DFT results

When In2N3Y [C2/c] (-4.5% (001) biaxial strain) is calculated with r²SCAN, the atomic volume is 12 A^3/atom.